Within r²SCAN, a randomly substituted solid solution of Mn0.5Co0.5Si (space group #198) is found to have a mixing energy per atom (ΔE_mix) of 29.2 meV/atom, an enthalpic interaction parameter of 0.234 eV per shared site, a net magnetic spin moment μ_spin of 0.52 Bohr magnetons per atom, a theoretical density of 6.35 g/cm^3 and a volume expansion relative to Vegard's rule of -0.4 %.
The Sn–vacancy pair moving on the Ta sublattice in TaN (space group #187) (WC-type) was studied in r²SCAN, where its E_m (along [0 0 1] and possibly other directions) equals 4.23 eV and its upper limit on E_mig for 3D diffusion equals 4.23 eV.